When the reaction O-[C4H12NSi]* + WCl5 → O-WCl4* + [C4H12NSi]Cl at a full inhibitor layer of bis(dimethylamino)dimethylsilane (bound by SiMe2(NMe2)2 + H* → SiC4H12N* + C2H7N; 1.8 per nm²), less one molecule per cell, on amorphous Al$_2$O$_3$ with 7.2 OH/nm² (1.11 nm² cell) is calculated with r2SCAN+rVV10 (remark: an unconfirmed saddle; one patch of a glass that a learned potential made; other bonds change too; the slab has a lower form), the Si–Cl distance of the forming or breaking bond in the activated complex is 2.20 Å, the W–O distance of the forming or breaking bond in the activated complex is 1.79 Å, the Si–O distance of the forming or breaking bond in the activated complex is 2.03 Å and the W–Cl distance of the forming or breaking bond in the activated complex is 2.62 Å.
We ran r2SCAN+rVV10 on the reaction O-[C3H9Si]* + HfCpCl3 → O-Hf(C5H5)Cl2* + [C3H9Si]Cl (HfCpCl3 = trichloro(cyclopentadienyl)hafnium) at a full inhibitor layer of (dimethylamino)trimethylsilane (bound by SiMe3(NMe2) + H* → SiC3H9* + C2H7N; 2.8 per nm²), less one molecule per cell, on amorphous SiO$_2$ with 4.1 OH/nm² (1.45 nm² cell) (remark: one patch of a glass that a learned potential made; the slab has a lower form) and found that its Si–Cl distance of the forming or breaking bond in the activated complex is 2.47 Å, its Hf–O distance of the forming or breaking bond in the activated complex is 2.26 Å, its Si–O distance of the forming or breaking bond in the activated complex is 2.27 Å and its Hf–Cl distance of the forming or breaking bond in the activated complex is 2.48 Å.
When the reaction O-[C4H12NSi]* + HfCpCl3 → O-Hf(C5H5)Cl2* + [C4H12NSi]Cl (HfCpCl3 = trichloro(cyclopentadienyl)hafnium) at a full inhibitor layer of bis(dimethylamino)dimethylsilane (bound by SiMe2(NMe2)2 + H* → SiC4H12N* + C2H7N; 1.7 per nm²) on amorphous HfO$_2$ with 6.7 OH/nm² (1.19 nm² cell) is calculated with r2SCAN+rVV10 (remark: an unconfirmed saddle; one patch of a glass that a learned potential made), the Si–Cl distance of the forming or breaking bond in the activated complex is 2.31 Å, the Hf–O distance of the forming or breaking bond in the activated complex is 2.02 Å, the Si–O distance of the forming or breaking bond in the activated complex is 2.21 Å and the Hf–Cl distance of the forming or breaking bond in the activated complex is 2.59 Å.
We ran r2SCAN+rVV10 on the reaction O-[C4H12NSi]* + TiCl4 → O-TiCl3* + [C4H12NSi]Cl* at a full inhibitor layer of bis(dimethylamino)dimethylsilane (bound by SiMe2(NMe2)2 + H* → SiC4H12N* + C2H7N; 2.0 per nm²), less one molecule per cell, on amorphous TiO$_2$ with 4.1 OH/nm² (1.46 nm² cell) (remark: one patch of a glass that a learned potential made) and found that its Si–Cl distance of the forming or breaking bond in the activated complex is 2.33 Å, its Ti–O distance of the forming or breaking bond in the activated complex is 1.89 Å, its Si–O distance of the forming or breaking bond in the activated complex is 2.00 Å and its Ti–Cl distance of the forming or breaking bond in the activated complex is 2.52 Å.